Relaxed structures from a DFT study of these cases:
- an O vacancy with added 2 H near the interface of amorphous HfO2 on amorphous Al2O3
- an O vacancy near the interface of amorphous HfO2 on amorphous Al2O3

They can include metastable forms and reference structures, such as a clean host or a free molecule. Learned potentials proposed many of the starting structures, and made any amorphous part.

A periodic cell (Al52H2Hf40O157, charge +1, net moment 1 μB), relaxed in HSE06:
251
Lattice="11 0 0 0 11 0 0 0 23.3476" pbc="T T T"
Al 3.326 7.173 0.013
O 0.753 4.516 0.138
Hf 0.052 6.549 0.27
Hf 1.216 9.502 0.288
Hf 4.689 2.256 0.413
O 2.443 0.162 0.543
O 9.668 3.076 0.494
O 3.772 5.457 0.522
O 7.104 7.258 0.615
Hf 8.169 1.834 0.779
Hf 4.492 10.001 1.02
O 1.791 7.641 1.148
O 10.009 8.195 1.15
Hf 8.038 8.945 1.058
O 4.411 7.837 1.351
O 8.597 10.982 1.475
O 7.463 4.973 1.555
O 0.974 1.906 1.667
Hf 5.357 5.778 1.822
O 6.31 9.841 1.791
O 5.057 3.713 1.933
O 4.398 1.101 2.006
O 10.167 5.583 1.993
Hf 0.052 3.73 2.111
O 0.84 9.935 2.276
O 7.054 1.755 2.584
Hf 2.323 0.702 2.755
O 3.42 9.892 2.768
O 1.673 4.37 2.929
Hf 2.86 7.946 3.053
Hf 10.598 8.501 3.121
O 8.406 9.047 3.148
Hf 8.454 5.254 3.271
O 3.878 6.243 3.294
Hf 7.406 10.907 3.356
O 9.552 3.47 3.528
O 6.591 6.415 3.49
Hf 5.293 2.553 3.621
O 1.083 7.328 3.555
O 3.459 1.827 4.121
O 9.376 6.984 4.123
O 7.127 3.982 4.358
O 8.974 0.581 4.482
O 1.274 0.812 4.469
O 4.571 4.159 4.548
Hf 2.659 4.964 4.498
Hf 7.422 7.917 4.689
O 6.312 9.732 4.66
O 10.702 9.212 4.976
O 6.477 1.536 5.13
Hf 8.397 2.524 5.066
O 3.116 8.299 5.172
Hf 10.758 0.131 5.519
O 1.848 3.44 5.536
Hf 5.756 5.501 5.579
O 1.246 6.031 5.706
O 7.761 6.099 5.791
O 5.708 7.551 5.79
O 4.185 0.247 6.032
Hf 10.345 7.197 6.048
Hf 4.698 9.309 5.977
Hf 2.633 1.608 6.117
O 10.273 2.103 6.199
O 10.016 5.1 6.162
O 8.536 8.626 6.183
O 3.803 5.753 6.303
O 1.411 0.016 6.874
O 8.096 3.164 6.943
Hf 2.536 7.176 6.891
O 4.379 2.795 6.989
Hf 0.619 4.151 6.955
Hf 5.648 1.236 7.187
O 0.772 8.223 7.206
O 9.89 10.627 7.422
O 6.261 5.009 7.493
Hf 8.396 5.115 7.521
O 7.718 0.799 7.558
Hf 7.944 9.819 7.611
O 5.885 10.039 7.604
O 1.571 2.452 7.821
O 3.653 8.668 7.798
O 9.501 6.959 7.878
Hf 9.422 1.815 8.109
O 1.561 5.589 8.138
O 10.094 3.834 8.425
Hf 0.619 9.912 8.391
O 3.874 0.743 8.593
Hf 4.958 4.028 8.688
O 6.017 2.323 8.94
O 10.982 0.78 9.383
O 8.423 9.245 9.412
Hf 4.272 9.894 9.388
O 3.197 3.467 9.533
O 4.205 5.835 9.517
Hf 2.231 1.607 9.564
O 8.37 5.479 9.563
O 2.126 10.33 9.717
Hf 2.195 5.232 9.927
Hf 9.423 7.331 9.901
O 0.124 8.56 9.941
O 8.903 2.204 10.025
O 5.746 8.426 10.074
O 5.874 10.914 10.339
O 0.824 3.893 10.528
Hf 9.601 4.094 10.554
O 2.337 7.038 10.745
O 5.654 3.92 10.805
Hf 5.663 1.837 10.896
Hf 4.488 7.184 11.007
O 10.449 6.061 11.086
Hf 7.243 9.602 11.096
O 3.752 1.516 11.204
O 3.631 9.076 11.22
Hf 10.2 0.904 11.33
O 1.326 1.504 11.529
O 8.338 7.863 11.512
Hf 1.547 8.907 11.477
H 3.487 4.371 11.702
O 8.224 0.3 11.772
O 10.247 2.777 12.12
O 8.246 4.416 12.071
Al 6.525 4.719 12.077
H 3.31 5.027 12.087
O 6.116 6.454 12.066
O 10.982 10.154 12.11
Al 0.953 3.259 12.192
Al 2.762 1.237 12.698
O 6.47 2.087 12.732
Al 10.75 6.29 12.826
Al 7.461 7.31 13.001
O 1.043 7.532 13.026
O 6.81 9.09 13.015
O 0.75 4.838 13.114
O 2.123 10.5 13.227
Al 8.105 1.335 13.355
O 2.252 2.899 13.38
O 4.263 0.664 13.623
O 9.834 0.779 13.648
O 9.05 6.325 13.588
Al 2.646 6.75 13.784
O 6.559 4.591 13.873
Al 0.33 10.704 13.896
Al 8.352 4.548 13.999
O 3.492 8.287 14.118
Al 5.623 1.56 14.226
O 8.624 2.816 14.299
Al 3.579 10.09 14.302
O 7.018 0.475 14.544
O 4.339 5.906 14.499
Al 1.521 4.116 14.697
Al 6.829 9.709 14.688
O 6.735 7.317 14.76
O 0.845 1.221 14.918
Al 10.216 2.142 14.913
Al 5.36 4.638 15.147
Al 4.884 7.567 15.066
O 1.918 5.864 15.167
O 10.805 9.662 15.222
O 10.817 3.844 15.329
O 5.181 9.539 15.329
O 5.201 2.821 15.405
O 8.223 9.175 15.629
O 8.401 5.21 15.81
O 3.091 10.888 15.798
Al 8.202 7.296 15.898
O 2.383 3.232 16.016
Al 2.175 1.388 16.059
O 9.975 7.081 16.208
O 9.615 1.22 16.304
Al 9.315 10.42 16.361
Al 10.223 5.189 16.453
Al 0.042 8.463 16.503
O 4.334 7.361 16.723
O 5.828 4.89 16.897
Al 2.216 6.258 16.89
Al 4.357 10.337 17.021
Al 5.493 2.431 17.177
O 1.605 7.934 17.174
Al 7.619 4.675 17.349
O 5.303 0.759 17.36
O 7.236 2.865 17.377
O 0.678 5.511 17.406
O 7.367 7.157 17.499
Al 8.497 1.663 17.56
O 10.346 9.702 17.636
O 8.015 10.981 17.614
O 2.461 1.576 17.767
Al 2.515 3.409 17.814
Al 5.635 7.644 17.843
O 9.549 4.373 17.936
O 3.166 5.2 17.952
O 5.532 9.361 18.048
O 2.958 10.087 18.2
O 4.385 3.19 18.427
Al 4.887 5.004 18.467
Al 2.116 8.679 18.698
Al 6.885 10.258 18.709
O 1.143 3.559 18.977
O 9.127 2.049 19.131
Al 0.121 5.064 19.074
O 7.605 5.131 19.093
O 5.331 6.596 19.197
Al 10.694 10.382 19.233
Al 2.685 0.521 19.253
Al 8.021 6.962 19.283
O 9.742 6.859 19.529
O 7.666 8.853 19.498
O 0.858 0.633 19.564
Al 8.798 3.829 19.583
O 0.674 8.994 19.685
O 1.115 6.255 19.997
O 3.054 7.926 19.952
O 6.711 0.428 20.102
Al 1 2.304 20.203
O 2.75 2 20.294
O 5.35 4.443 20.278
Al 3.973 3.221 20.392
O 9.448 10.78 20.384
Al 8.268 1.278 20.526
Al 0.014 7.563 20.474
O 3.779 10.652 20.537
O 10.234 4.233 20.553
Al 2.694 6.316 20.792
O 7.824 3.031 20.858
Al 5.733 6.1 20.984
O 7.281 6.987 21.021
O 2.989 4.542 21.135
Al 3.992 8.897 21.133
Al 7.26 8.728 21.2
Al 5.286 0.299 21.251
O 5.057 2.246 21.432
O 5.676 9.38 21.506
Al 6.377 3.494 21.637
O 4.33 6.977 21.72
O 0.486 2.428 21.91
Al 9.561 10.633 22.123
O 0.093 8.104 22.188
O 8.494 1.012 22.302
Al 10.381 3.883 22.342
O 6.395 5.101 22.408
O 1.948 6.355 22.445
O 8.396 9.321 22.428
O 9.456 5.564 22.725
O 3.147 8.987 22.776
Al 2.51 4.572 22.902
O 0.106 10.969 22.854
O 5.163 0.366 23.034
O 2.825 2.804 23.241
Al 1.353 1.553 23.274
O 6.614 2.715 23.288
Al 7.779 5.75 23.302

A periodic cell (Al52H2Hf40O157), relaxed in HSE06:
251
Lattice="11 0 0 0 11 0 0 0 23.3476" pbc="T T T"
Al 3.318 7.17 0.022
O 0.752 4.511 0.143
Hf 0.05 6.544 0.28
Hf 1.212 9.497 0.293
Hf 4.692 2.25 0.413
O 2.438 0.158 0.539
O 9.666 3.07 0.495
O 3.768 5.453 0.522
O 7.096 7.249 0.619
Hf 8.17 1.821 0.779
Hf 4.484 9.994 1.021
O 1.784 7.638 1.147
O 9.999 8.186 1.148
Hf 8.029 8.942 1.062
O 4.408 7.835 1.352
O 8.595 10.968 1.462
O 7.464 4.966 1.574
O 0.971 1.907 1.663
Hf 5.353 5.776 1.826
O 6.301 9.837 1.789
O 5.056 3.706 1.923
O 4.395 1.092 2
O 10.159 5.574 1.997
Hf 0.044 3.729 2.122
O 0.826 9.934 2.272
O 7.043 1.74 2.561
Hf 2.32 0.704 2.752
O 3.405 9.89 2.762
O 1.659 4.369 2.942
Hf 2.854 7.946 3.083
Hf 10.585 8.498 3.121
O 8.392 9.041 3.146
Hf 8.442 5.243 3.307
O 3.864 6.237 3.282
Hf 7.377 10.898 3.37
O 9.543 3.46 3.534
O 6.571 6.407 3.486
O 1.071 7.323 3.549
Hf 5.3 2.555 3.618
O 3.458 1.827 4.109
O 9.379 6.982 4.114
O 7.096 3.937 4.334
O 8.977 0.548 4.453
O 1.267 0.818 4.457
O 4.559 4.161 4.532
Hf 2.651 4.973 4.511
Hf 7.421 7.901 4.689
O 6.294 9.697 4.653
O 10.702 9.195 4.977
O 6.486 1.47 5.08
Hf 8.39 2.486 5.056
O 3.121 8.271 5.174
Hf 10.76 0.117 5.516
O 1.849 3.448 5.545
Hf 5.754 5.479 5.58
O 7.776 6.033 5.723
O 1.267 6.051 5.72
O 5.732 7.527 5.817
O 4.18 0.219 6.015
Hf 10.376 7.191 6.045
Hf 4.681 9.274 5.99
Hf 2.637 1.6 6.098
O 10.233 2.055 6.182
O 10.05 5.099 6.154
O 8.53 8.602 6.179
O 3.813 5.743 6.31
O 1.413 10.994 6.85
O 4.401 2.772 6.943
O 8.064 3.148 6.908
Hf 0.65 4.161 7.003
Hf 2.533 7.115 6.991
Hf 5.639 1.214 7.186
O 0.787 8.214 7.217
O 9.887 10.604 7.411
O 7.716 0.785 7.549
O 6.273 5.013 7.489
Hf 8.417 5.094 7.502
Hf 7.939 9.803 7.602
O 5.886 10.024 7.602
O 1.547 2.41 7.783
O 3.669 8.649 7.808
O 9.508 6.951 7.86
Hf 9.418 1.799 8.104
O 1.606 5.548 8.151
O 10.04 3.815 8.37
Hf 0.616 9.912 8.389
O 3.891 0.724 8.567
Hf 4.975 4.027 8.698
O 6.018 2.31 8.932
O 10.981 0.778 9.366
O 3.194 3.454 9.411
O 8.409 9.233 9.399
Hf 4.284 9.891 9.398
Hf 2.257 1.615 9.533
O 8.375 5.483 9.542
O 4.241 5.812 9.564
O 2.139 10.318 9.706
Hf 9.418 7.329 9.893
O 0.085 8.596 9.931
O 8.915 2.201 10.035
Hf 2.23 5.197 10.047
O 5.758 8.433 10.062
O 5.892 10.915 10.329
O 0.695 3.915 10.358
Hf 9.605 4.092 10.548
O 2.332 7.152 10.537
O 5.676 3.913 10.798
Hf 5.689 1.839 10.9
Hf 4.492 7.201 10.992
O 10.438 6.088 11.101
Hf 7.268 9.621 11.095
O 3.787 1.512 11.189
Hf 10.25 0.971 11.338
O 3.654 9.097 11.263
Hf 1.555 8.921 11.437
O 1.388 1.558 11.461
O 8.337 7.869 11.507
H 2.654 4.245 11.676
O 8.246 0.313 11.77
O 10.354 2.831 12.108
Al 1.127 3.399 12.085
O 8.244 4.427 12.082
Al 6.515 4.727 12.082
O 6.114 6.465 12.074
O 0.013 10.194 12.098
H 3.423 6.228 12.422
Al 2.773 1.257 12.687
O 6.485 2.088 12.743
Al 10.755 6.309 12.831
Al 7.462 7.319 12.997
O 1.088 7.529 12.982
O 6.822 9.099 13.014
O 0.741 4.87 13.144
O 2.13 10.53 13.239
Al 8.116 1.331 13.353
O 2.185 2.821 13.471
O 4.285 0.658 13.609
O 9.856 0.8 13.632
O 9.048 6.35 13.603
Al 2.652 6.728 13.787
O 6.556 4.589 13.882
Al 0.343 10.711 13.9
Al 8.355 4.549 13.987
O 3.509 8.273 14.108
Al 5.636 1.553 14.227
O 8.634 2.819 14.287
Al 3.587 10.091 14.291
O 7.031 0.467 14.549
O 4.346 5.898 14.584
Al 1.505 4.092 14.693
Al 6.832 9.698 14.69
O 6.734 7.33 14.764
Al 10.227 2.143 14.905
O 0.816 1.177 14.997
Al 4.88 7.56 15.087
Al 5.367 4.624 15.165
O 1.914 5.857 15.168
O 10.796 9.639 15.2
O 5.186 9.538 15.339
O 5.214 2.803 15.422
O 10.814 3.836 15.352
O 8.225 9.17 15.639
O 8.401 5.207 15.814
O 3.118 10.9 15.795
Al 8.205 7.286 15.891
O 2.38 3.239 16.038
Al 2.184 1.392 16.061
O 9.977 7.075 16.217
O 9.582 1.219 16.285
Al 9.315 10.42 16.356
Al 10.228 5.184 16.457
Al 0.044 8.459 16.494
O 4.323 7.383 16.75
O 5.834 4.884 16.914
Al 2.222 6.249 16.886
Al 4.366 10.331 17.02
Al 5.498 2.419 17.194
O 1.604 7.928 17.17
O 5.319 0.746 17.399
O 7.238 2.862 17.396
Al 7.623 4.676 17.355
O 0.682 5.509 17.415
O 7.368 7.15 17.501
Al 8.498 1.658 17.563
O 10.36 9.708 17.625
O 8.025 10.974 17.63
O 2.479 1.574 17.774
Al 2.517 3.408 17.823
O 9.552 4.374 17.945
Al 5.639 7.642 17.854
O 3.169 5.2 17.966
O 5.533 9.357 18.06
O 2.959 10.081 18.197
O 4.389 3.187 18.44
Al 4.89 5.001 18.477
Al 2.12 8.671 18.691
Al 6.88 10.262 18.711
O 1.145 3.553 18.986
O 9.139 2.044 19.133
Al 0.123 5.059 19.078
O 7.609 5.128 19.101
O 5.336 6.592 19.206
Al 10.698 10.377 19.229
Al 2.691 0.515 19.251
Al 8.021 6.961 19.285
O 9.741 6.862 19.535
O 7.664 8.851 19.498
O 0.862 0.627 19.563
Al 8.801 3.825 19.585
O 0.676 8.987 19.681
O 1.114 6.25 20.003
O 3.053 7.921 19.953
O 6.715 0.423 20.11
Al 1.003 2.295 20.206
O 2.752 1.991 20.302
O 5.351 4.44 20.289
Al 3.973 3.216 20.396
O 9.454 10.771 20.384
Al 8.274 1.272 20.524
Al 0.016 7.561 20.478
O 3.781 10.645 20.536
O 10.232 4.232 20.56
Al 2.695 6.311 20.795
O 7.822 3.023 20.852
Al 5.737 6.096 20.994
O 7.281 6.986 21.021
O 2.988 4.536 21.137
Al 3.991 8.89 21.135
Al 7.26 8.725 21.199
Al 5.287 0.292 21.253
O 5.059 2.239 21.431
O 5.674 9.373 21.505
Al 6.381 3.489 21.639
O 4.329 6.972 21.723
O 0.485 2.425 21.911
Al 9.56 10.624 22.125
O 0.092 8.101 22.191
O 8.499 1.007 22.297
Al 10.38 3.88 22.348
O 6.405 5.095 22.414
O 1.946 6.35 22.446
O 8.393 9.315 22.427
O 9.454 5.558 22.732
O 3.144 8.982 22.775
Al 2.509 4.567 22.905
O 0.106 10.965 22.85
O 5.161 0.357 23.032
O 2.827 2.799 23.24
Al 1.351 1.55 23.275
O 6.618 2.705 23.283
Al 7.782 5.738 23.325

A periodic cell (Al52H2Hf40O157, charge +3, net moment 1 μB), relaxed in HSE06:
251
Lattice="11 0 0 0 11 0 0 0 23.3476" pbc="T T T"
Al 3.28 7.17 0.046
O 0.725 4.517 0.141
Hf 0.023 6.553 0.244
Hf 1.167 9.492 0.317
Hf 4.659 2.268 0.441
O 9.643 3.084 0.495
O 3.74 5.455 0.528
O 2.402 0.153 0.568
O 7.093 7.256 0.626
Hf 8.151 1.832 0.786
Hf 8.028 8.948 1.027
Hf 4.456 9.993 1.042
O 10.016 8.231 1.114
O 1.732 7.618 1.191
O 4.374 7.829 1.375
O 8.559 10.979 1.471
O 7.433 4.974 1.582
O 0.934 1.915 1.658
Hf 5.331 5.795 1.834
O 6.287 9.823 1.775
O 5.028 3.724 1.949
O 4.38 1.097 2.022
O 10.143 5.611 1.994
Hf 0.012 3.739 2.103
O 0.82 9.908 2.311
O 7.044 1.757 2.616
Hf 2.293 0.702 2.736
O 3.398 9.887 2.803
O 1.64 4.372 2.933
Hf 2.834 7.947 3.128
Hf 10.584 8.432 3.106
O 8.398 9.023 3.127
Hf 8.423 5.26 3.303
O 3.853 6.24 3.314
Hf 7.356 10.874 3.323
O 9.508 3.473 3.517
O 6.557 6.425 3.504
Hf 5.268 2.581 3.639
O 1.069 7.269 3.669
O 3.418 1.847 4.101
O 9.383 6.981 4.139
O 7.06 3.962 4.34
O 1.219 0.829 4.425
O 8.918 0.542 4.465
Hf 2.603 4.974 4.479
O 4.519 4.197 4.567
Hf 7.438 7.918 4.7
O 6.292 9.704 4.661
Hf 8.357 2.494 5.021
O 10.702 9.176 4.966
O 6.42 1.547 5.165
O 3.161 8.176 5.227
Hf 10.709 0.115 5.454
O 1.786 3.458 5.522
Hf 5.786 5.503 5.558
O 7.788 6.021 5.708
O 1.38 6.016 5.87
O 5.735 7.522 5.85
O 4.133 0.218 6.041
Hf 2.579 1.605 6.033
Hf 10.487 7.196 6.017
Hf 4.661 9.274 5.974
O 10.235 2.047 6.149
O 10.098 5.119 6.148
O 8.525 8.622 6.194
O 3.9 5.533 6.652
O 1.393 0.024 6.806
O 4.248 2.757 6.859
O 8.129 3.175 6.89
Hf 0.68 4.199 7.028
Hf 5.599 1.236 7.174
Hf 2.62 7.04 7.212
O 0.88 8.209 7.233
O 9.882 10.629 7.396
O 6.324 5.009 7.49
Hf 8.439 5.112 7.475
O 7.676 0.823 7.58
Hf 7.926 9.835 7.584
O 5.862 10.066 7.624
O 1.608 2.467 7.816
O 9.552 6.964 7.821
O 3.695 8.69 7.825
Hf 9.406 1.815 8.036
Hf 4.665 4.176 8.294
O 1.52 5.578 8.336
Hf 0.653 9.944 8.299
O 10.102 3.819 8.398
O 3.885 0.766 8.646
O 5.858 2.528 8.802
O 0.014 0.816 9.331
O 3.996 6.045 9.339
O 8.449 9.243 9.369
Hf 4.33 9.899 9.375
O 8.43 5.486 9.546
Hf 2.249 1.695 9.571
O 3.176 3.605 9.613
O 2.132 10.332 9.732
Hf 9.46 7.327 9.822
O 0.102 8.628 9.885
O 8.888 2.202 9.984
O 5.851 8.447 10.046
Hf 2.136 5.304 10.221
O 5.9 10.978 10.371
O 0.815 3.802 10.531
Hf 9.624 4.053 10.491
Hf 5.612 2.01 10.749
O 5.6 4.047 10.891
Hf 4.685 7.067 10.889
O 10.615 6.053 10.963
O 3.576 8.77 11.047
Hf 7.301 9.645 11.043
Hf 10.232 0.888 11.227
O 3.749 1.582 11.19
Hf 1.507 9.017 11.307
O 1.329 1.471 11.543
O 8.407 7.846 11.465
O 8.335 0.268 11.763
O 3.127 6.087 11.972
O 10.212 2.696 12.11
O 8.354 4.449 12.081
Al 6.629 4.659 12.094
O 0.007 10.166 12.095
Al 0.906 3.196 12.209
O 6.177 6.419 12.17
O 6.532 2.071 12.63
Al 2.81 1.254 12.669
Al 10.706 6.254 12.724
O 0.968 7.545 12.933
Al 7.561 7.335 12.967
O 6.892 9.083 12.957
O 0.696 4.82 13.091
O 2.196 10.511 13.166
Al 8.175 1.31 13.307
O 2.223 2.882 13.383
H 5.064 5.85 13.538
Al 2.516 6.749 13.534
O 4.298 0.67 13.596
O 9.092 6.344 13.577
O 9.855 0.679 13.761
Al 0.422 10.74 13.824
O 6.648 4.506 13.895
Al 8.445 4.515 14.003
O 3.532 8.187 13.957
Al 5.692 1.551 14.128
H 0.455 8.514 14.187
Al 3.633 10.064 14.239
O 8.673 2.778 14.291
O 4.596 5.825 14.393
O 7.054 0.455 14.503
Al 6.875 9.685 14.614
Al 1.551 4.099 14.676
O 6.796 7.366 14.736
O 0.301 9.22 14.87
O 0.852 1.115 14.997
Al 10.226 2.082 14.957
O 2.105 5.838 15.036
Al 4.915 7.621 15.004
Al 5.528 4.491 15.226
O 5.203 9.484 15.203
O 10.847 3.808 15.321
O 5.286 2.711 15.45
O 8.297 9.223 15.606
O 8.437 5.201 15.804
O 3.16 10.864 15.763
Al 8.225 7.286 15.896
O 2.421 3.201 15.985
Al 2.23 1.365 16.051
O 9.992 7.086 16.2
O 9.572 1.235 16.371
Al 10.259 5.173 16.439
Al 0.09 8.425 16.503
Al 9.06 10.514 16.526
O 4.3 7.253 16.605
Al 2.339 6.261 16.807
O 5.869 4.913 16.91
Al 4.281 10.34 17.073
O 1.648 7.907 17.161
Al 5.529 2.336 17.251
O 0.759 5.497 17.308
O 7.237 2.896 17.422
Al 7.657 4.718 17.381
O 10.41 9.81 17.425
O 7.351 7.149 17.461
O 5.363 0.655 17.556
Al 8.524 1.76 17.649
O 7.944 0.081 17.742
O 2.561 1.553 17.745
Al 2.567 3.391 17.788
Al 5.592 7.574 17.778
O 9.585 4.415 17.948
O 3.211 5.161 17.904
O 5.447 9.284 17.943
O 2.893 10.086 18.202
O 4.429 3.16 18.424
Al 4.911 4.961 18.496
Al 2.091 8.655 18.706
Al 6.657 10.36 18.692
O 1.169 3.534 18.918
Al 0.192 5.036 19.009
O 7.612 5.163 19.109
O 9.164 2.114 19.199
O 5.3 6.585 19.165
Al 10.678 10.419 19.161
Al 2.666 0.525 19.272
Al 7.954 7.033 19.282
O 7.51 8.925 19.441
O 0.837 0.664 19.504
O 9.665 6.986 19.501
Al 8.812 3.9 19.647
O 0.601 8.999 19.584
O 1.091 6.29 19.938
O 3.017 7.948 19.978
O 6.656 0.477 20.145
Al 0.969 2.324 20.193
O 2.722 2.011 20.293
O 5.32 4.453 20.293
O 9.432 10.785 20.331
Al 3.938 3.233 20.44
Al 10.966 7.585 20.445
Al 8.243 1.301 20.545
O 10.291 4.275 20.543
O 3.754 10.659 20.533
Al 2.653 6.334 20.806
O 7.823 3.072 20.89
Al 5.703 6.121 21.001
O 7.222 7.043 20.994
O 2.938 4.554 21.133
Al 7.207 8.786 21.166
Al 3.956 8.903 21.172
Al 5.241 0.321 21.294
O 5.026 2.27 21.468
O 5.628 9.408 21.541
Al 6.361 3.507 21.668
O 4.293 6.984 21.727
O 0.454 2.425 21.9
Al 9.558 10.627 22.078
O 0.078 8.112 22.153
O 8.503 1.014 22.298
Al 10.366 3.885 22.344
O 6.384 5.122 22.411
O 1.908 6.362 22.448
O 8.373 9.333 22.39
O 9.424 5.554 22.715
O 3.101 8.98 22.805
O 0.094 10.962 22.833
Al 2.48 4.57 22.913
O 5.109 0.377 23.061
O 2.795 2.8 23.238
Al 1.317 1.546 23.271
O 6.594 2.715 23.307
Al 7.763 5.739 23.336
